Calculated properties

1. monoclinic CdSnO3 (C2/m), -3% (001) biaxial strain: GGA-PBE (remark: doubtful) reciprocal of the direction-averaged inverse hole effective mass 4.025 m0
2. cubic ZnO (F-43m), -1.5% (111) biaxial strain: DFT-LDA reciprocal of the direction-averaged inverse hole effective mass 0.382 m0, E_strain 4.024 meV atom⁻¹, ⟨σ∥⟩ (tension positive) -3.724 GPa [experiment: unstrained ZnO (wurtzite, P63mc): hole mass 0.58 m_e]
3. orthorhombic CuBiSCl2 (Cmcm), -2% uniaxial deformation along [100]: PBE+D3(BJ) (remark: doubtful) reciprocal of the direction-averaged inverse hole effective mass 1.129 m0
4. monoclinic ZrO2 (C2/m): PBEsol+U (remark: doubtful) reciprocal of the direction-averaged inverse hole effective mass 3.663 m0
5. tetragonal Cs2Pb2Cl3Br3 (P-4m2): GGA-PBEsol reciprocal of the direction-averaged inverse hole effective mass 0.189 m0
6. tetragonal Ba2ZrTiO6 (P4/mmm): GGA-PBEsol (remark: doubtful) reciprocal of the direction-averaged inverse hole effective mass 1.245 m0
7. tetragonal CuIn2PS2 (I-4m2): LAK reciprocal of the direction-averaged inverse hole effective mass 0.375 m0
8. Al6PAs5 (Pm), -1.5% biaxial strain in the (001) plane: GGA-PBEsol reciprocal of the direction-averaged inverse hole effective mass 0.257 m0, E_strain 5.355 meV atom⁻¹, ⟨σ∥⟩ (tension positive) -2.548 GPa
9. monoclinic TaNbO5 (Pm), +2% uniaxial deformation along [001]: DFT-LDA reciprocal of the direction-averaged inverse hole effective mass 1.870 m0, E_strain 0.917 meV atom⁻¹, uniaxial stress σ (positive in tension) 1.300 GPa
10. trigonal Mg2CdZn3Se6 (P3m1), -1% (11-20) biaxial strain: WC reciprocal of the direction-averaged inverse hole effective mass 0.413 m0, E_strain 1.236 meV atom⁻¹, ⟨σ∥⟩ (tension positive) -0.774 GPa
11. trigonal SnPtS4 (P3m1), -0.8% (0001) biaxial strain: PBE+D3(BJ) (remark: doubtful) reciprocal of the direction-averaged inverse hole effective mass 1.398 m0
12. rhombohedral PbAl2TiO6 (R32), P = 6 GPa: GGA-PBE reciprocal of the direction-averaged inverse hole effective mass 1.657 m0